compound & functional & remark & result \\
\hline
TiN/(AlN)_9/GaN at ε = +0% with In in layer 3 of the channel & PBE & planes in order from the GaN & 2DEG sheet density 20.4 10¹²/cm²; minimum nitride-plane buckling Δz$_{min}$ 0.58 Å; depth of the channel electron gas 5.86 Å; subband splitting energy 0.941 eV \\
NbN/(AlN)_8/GaN stack at −1.9% strain with In in atomic layer 3 of the channel & LDA & planes in order from the GaN & 2DEG sheet density 20.6 10¹²/cm²; minimum nitride-plane buckling Δz$_{min}$ 0.58 Å; depth of the channel electron gas 5.59 Å; subband splitting energy 1.16 eV \\
12-monolayer aluminum nitride film sandwiched between NbC and −2.2%-strained GaN with indium in channel plane 3 & PBEsol & planes in order from the GaN & 2DEG sheet density 21.6 10¹²/cm²; ⟨Φ$_{B}$⟩ 2.11 eV; minimum nitride-plane buckling Δz$_{min}$ 0.60 Å; depth of the channel electron gas 5.74 Å; subband splitting energy 1.16 eV \\
HfN on 14 monolayers of aluminum nitride on GaN at a strain of −1.8% with indium in channel monolayer 4 & LDA & planes in order from the GaN & 2DEG sheet density 43.4 10¹²/cm²; ⟨Φ$_{B}$⟩ 1.46 eV; minimum nitride-plane buckling Δz$_{min}$ 0.56 Å; depth of the channel electron gas 7.48 Å \\
TiC on GaN with a 14-plane AlN interlayer (strain +0.5%) & PBEsol & planes in order from the GaN & 2DEG sheet density 22.4 10¹²/cm²; ⟨Φ$_{B}$⟩ 1.91 eV; minimum nitride-plane buckling Δz$_{min}$ 0.56 Å; depth of the channel electron gas 11.5 Å; subband splitting energy 0.323 eV \\
Hf-capped stack of 14 AlN planes on GaN (strain −2.4%, channel plane no. 2 containing In) & PBE & planes in order from the GaN & 2DEG sheet density 35.4 10¹²/cm²; minimum nitride-plane buckling Δz$_{min}$ 0.61 Å; depth of the channel electron gas 3.73 Å; subband splitting energy 1.09 eV \\
Zr on nitride planes Al·Al·Al·Al·Al·Al·Al·Al·Al·Al·Ga·Ga·Ga on GaN at +0.5% strain, In in channel plane 4 & LDA & planes in order from the GaN & 2DEG sheet density 39.7 10¹²/cm²; ⟨Φ$_{B}$⟩ 1.43 eV; minimum nitride-plane buckling Δz$_{min}$ 0.53 Å; depth of the channel electron gas 7.18 Å; subband splitting energy 0.966 eV \\